Simulation summary

## copper silver sulfide (Cmcm, orthorhombic), (100)-plane biaxial strain: +1.5%
PBEsol results
longest Ag–neighbour distance in the first coordination sphere: 2.416 Å

## Ag2CuSn (Pmm2), at 10 GPa
PBE results
longest Ag–neighbour distance in the first coordination sphere: 2.939 Å
relative volume change: -8.724 %

## Li2AgAlN2 (Pmn21), at 3 GPa
PBE results
longest Ag–neighbour distance in the first coordination sphere: 2.969 Å
relative volume change: -2.908 %

## Mo$_{5}$Ag$_{2}$ (Fmmm, orthorhombic), (001)-plane biaxial strain: -2.25%
r2SCAN results
longest Ag–neighbour distance in the first coordination sphere: 3.242 Å
perpendicular strain ε$_{⊥}$ along the (001) normal: 1.904 %

## Co2Ag2Al3 (Cm), -2% uniaxial strain along [001]
PBE results
longest Ag–neighbour distance in the first coordination sphere: 3.407 Å
mean ε$_{trans}$: 0.583 %

## LiAgP$_{2}$S$_{6}$ (C2, monoclinic), (010)-plane biaxial strain: -1.5%
PBEsol results
longest Ag–neighbour distance in the first coordination sphere: 2.590 Å
perpendicular strain ε$_{⊥}$ along the (010) normal: 1.641 %

## Co$_{2}$AgPd (P2/m, monoclinic), under uniaxial strain of -0.5% in the [001] direction
PBEsol results
longest Ag–neighbour distance in the first coordination sphere: 2.662 Å
mean ε$_{trans}$: 0.176 %

## Pd$_{2}$HgAg (C2/m, monoclinic), (010)-plane biaxial strain: -1%
PBE results
longest Ag–neighbour distance in the first coordination sphere: 3.027 Å
perpendicular strain ε$_{⊥}$ along the (010) normal: 1.369 %